Crystal; Space group; Method; ΔE_f [eV atom⁻¹]
strontium calcium oxide (Sr₅CaO₆); C2/m; r2SCAN; -3.01
lithium tantalum rhenium oxide (Li₁₈Ta₁₇ReO₃₆); Amm2; r2SCAN; -2.51
Gd₃Ni₆Ga₂ intermetallic; Im3̄m; r2SCAN; -0.48
Sb₂TeSe₂; R3m; rev-vdW-DF2; -0.22